{"compound": "HfTi3Ge2Si6", "space_group": "C2", "method": "DFT (r2SCAN)", "DOS within ~0.4 eV of EF [states/eV per atom]": 0.329}
{"compound": "Mn4WTi5", "space_group": "No. 123", "method": "hybrid DFT (HSE06)", "computed energy gap [eV]": 0.00}